We ran HSE06 ΔSCF on r2SCAN+rVV10 geometries on an I atom (in I2Ti; bonded to Ti; accepting an H bond from O; one of 2 alike) of the adsorbed product of the step O-H* + O-TiI3* → (O)2TiI2* + HI (earlier: TiI4 binds at O-H and loses I as HI) on TiO₂(001) (anatase, hydroxylated, terminal OH at 4.7 nm⁻²) (surface concentration Γ = 0.78 nm⁻²) (remark: its lab check passed, but had no case like this; the real surface's full reconstruction is left out; the product may have lower forms) and found that its I 3d5/2 core ionization energy (relative to the vacuum level of the surface with no adsorbate, calibrated using one experimental peak) is 625.13 eV.
When an I atom (in I3Ti; bonded to Ti) of reacted TiI4 (split into I3Ti (on Ir and O) and I (on Ir)) on Ir(111) with one fcc-bound O atom per four top-layer Ir atoms (2×2 periodicity) (surface concentration Γ = 0.98 nm⁻²) is calculated with RPBE ΔSCF on r2SCAN+rVV10 geometries (remark: its lab check passed, but had no case like this; other products may be lower), the I 3d5/2 binding energy (referenced to the Fermi level, calibrated to one measured line) is 618.58 eV.
When an I atom (in H2ISi; bonded to Si, and to Al of the surface) of reacted SiH2I2 (split into H2ISi (on Al and N) and I (on Al)) on bare AlN(10-10) (coverage 1.08 per nm²) is calculated with HSE06 ΔSCF on r2SCAN+rVV10 geometries (remark: its lab check passed, but had no case like this; other products may be lower), the I 3d5/2 core ionization energy (relative to the vacuum level of the surface with no adsorbate, calibrated using one experimental peak) is 625.29 eV.
When an I atom (bonded to Ti, and to 2 Rh of the surface) of intact adsorbed TiI4 on pristine Rh(111) (surface concentration Γ = 1.01 nm⁻²) is calculated with RPBE ΔSCF on r2SCAN+rVV10 geometries (remark: its lab check passed, but had no case like this; partly dissociated, with a bond stretched by over 18%; at best metastable, as a reacted form is lower), the I 3d5/2 binding energy (referenced to the Fermi level, calibrated to one measured line) is 619.86 eV.